Simulation summary

compound & space group & functional & result \\
\hline
Cu2 O9 Rh1 Sr3 & P$\bar{3}$m1 & DFT-r2SCAN & hole mass (in the ab plane) 2.8 m_e; hole mass (along c) 12 m_e \\
O4 Sc4 Se3 & Amm2 & r²SCAN shifted to the HSE06 gap & refractive index at long wavelengths 3.23; electronic permittivity 10.4; birefringence at long wavelengths 1.819; birefringence at 589 nm 4.873; onset of direct absorption at 1 per μm 1.90 eV; calculated onset above band gap 0.56 eV \\
Al2 C3 N3 Ti8 & P$\bar{3}$m1 & DFT-r2SCAN & unscreened plasma energy of free electrons 2.23 eV; least unscreened plasma energy over polarisations 1.75 eV; lowest plasmon 13.12 eV; plasmonic quality −ε1/ε2 at 633 nm 0.10; sunlight absorbed by an opaque piece 44 %; daylight through a 10 nm film 23 % \\
C11H17ClPd & P-1 & r²SCAN+rVV10 & volume 8.3 Å³ per atom \\
Sr2Cu3GaGe4 & P-4m2 & DFT-r2SCAN & wavelength (dip in reflectance) 620 nm; reflectance (dip in reflectance) 45 % \\
Ba2YS3 & P-3m1 & r²SCAN+rVV10 & permittivity at 633 nm (ε1) 1.3; permittivity at 633 nm (ε2) 0.55 \\
Ag1 Sn8 Sr2 & P4/mmm & DFT-r2SCAN & states at Fermi level with spin-orbit coupling 0.47 per eV per atom \\
Co1 Ru5 Ta6 & C2/m & DFT-r2SCAN & mean Bader charge (Ta) 1.12 e; mean Bader charge (Co) -0.58 e; mean Bader charge (Ru) -1.23 e \\